## Ag2ZnGa (space group Imm2, No. 44)
r2SCAN results
Ag 4d contribution to N(E_F) in states per eV per Ag atom: 0.047
Zn 3d contribution to N(E_F) in states per eV per Zn atom: 0.006
Ga 4s contribution to N(E_F) in states per eV per Ga atom: 0.096
Ga 4p contribution to N(E_F) in states per eV per Ga atom: 0.37

## Sr4GaTaO8 (space group Cmmm, No. 65)
GW (G0W0@r²SCAN) results
theoretical VBM–CBM gap: 5.95 eV

## GeAsP (space group P1, No. 1)
r²SCAN+rVV10 results
hole mass 6° off the c-axis: 0.23 mₑ
hole effective mass at 6° from the normal to the bc plane: 0.37 mₑ
hole effective mass m_h* at 8° from [010]: 1.3 mₑ

## Ba6SeS3Br2 (space group C2/m, No. 12)
r²SCAN+rVV10 results
optical absorption per unit volume of a small spherical particle in water between 400 and 700 nm: 1.9 μm²/μm³
optical absorption per unit volume of a small spherical particle in water between 700 and 1350 nm: 34 μm²/μm³